- wurtzite AlN [P63mc], substitutional Li on the Al site (Li_Al), charge -1, spin 1/2, about C3v symmetry, nucleus: Li with 4 N at 1.95 to 2.37 Å, part of the defect, 2.37 Å from the atom with the most spin: HSE06 ⁷Li principal hyperfine coupling constant of smallest magnitude -2.19 MHz, intermediate-magnitude principal value of the ⁷Li hyperfine tensor -9.80 MHz, largest-magnitude principal value of the ⁷Li hyperfine tensor -9.80 MHz
- thermal ALD of MoSi2 on Mo/Si-terminated tetragonal MoSi2(110) from MoO2Br2, then SiHCl3, then H2, doses: 10 Pa for 2 s then 100 Pa for 10 s then 100 Pa for 10 s, with 5 s purges: a mean-field microkinetic model on rev-vdW-DF2 (worse than guessing on published processes) (remark: this model missed its lab check; some by-products' volatility is assumed; by-products leave only because the model's crowding weakens their binding; self-limited growth) net Mo gain per ALD cycle at a substrate temperature of 400 °C 7.2 atoms/nm², net Si gain per ALD cycle at a substrate temperature of 400 °C 14 atoms/nm²
- Ge–Ge bond-breaking reaction between water and Ge(OH)3-GeH3 (a cluster representing germanium) under aqueous conditions with H3PO4 as the assisting species, associative attack at 1 molar etchant, with 3 more water molecules included explicitly: PBE0-D3(BJ)/SMD//B3LYP-D4 (remark: this method missed its lab check; in ωB97M-V/SMD it lies below a neighboring minimum, so is no barrier from that side) activation free energy ΔG‡ from the isolated reactants to TS1 at 25 °C (H transfer with formation of the Ge-O bond) 38.1 kJ/mol, Gibbs energy of the fourth transition state relative to the separated reactants (Ge-Ge breaks and H transfer, 25 °C) 153.9 kJ/mol, relative Gibbs free energy of TS5 (2 H transfers, 25 °C, separated reactants = 0) 143.1 kJ/mol
- La2Si2O7 with an amorphous structure, reaction Si-O + CH3OH → Si-OCH3 + H-O of one molecule with one Si-O bond, in the product, for one typical 1.64 Å Si–O bond, with the attacked Si bonded to 4 O and the leaving O to 1 Si and 2 La at 95° and 118° to the bond: r2SCAN+rVV10 (remark: a learned potential made the glass; other bonds change too; the molecule splits at another bond first) net Bader charge of the silicon atom under attack 3.21 e, leaving O Bader charge -1.44 e, AIM charge on the oxygen atom from the reactant molecule -1.39 e, atoms-in-molecules (AIM) net charge of the transferred hydrogen 0.64 e